We ran r2SCAN, of the electrons alone, at long wavelengths on HgZn2S3 (Imm2) and found that its birefringence is 0.032 and its refractive index is 2.525.
When Pb3SnTe4 (R-3m) is calculated with r2SCAN, of the electrons alone, at long wavelengths, the birefringence is 0.017 and the refractive index is 5.264.
We ran r2SCAN, of the electrons alone, at long wavelengths on cotunnite-type PbBr2 (Pnma) and found that its birefringence is 0.105 and its refractive index is 2.358. In the lab, it shows a refractive index of 2.53 (white light).
When CsSb(OH)4 (C2) is calculated with HSE06, of the electrons alone, at long wavelengths, the birefringence is 0.120 and the refractive index is 1.657.
When CsNaPdP2 (Cmcm) is calculated with r2SCAN, of the electrons alone, at long wavelengths, the birefringence is 1.103 and the refractive index is 2.939.
We ran r2SCAN, of the electrons alone, at long wavelengths on SiB2O5 (C2) and found that its birefringence is 0.091 and its refractive index is 1.457.
When TlNbCl6 (C2/c) is calculated with r2SCAN, of the electrons alone, the birefringence is 0.100 and the refractive index is 2.101.
When Bi(HF2)3 (Pm-3) is calculated with HSE06, of the electrons alone, at long wavelengths, the birefringence is 0.000 and the refractive index is 1.660.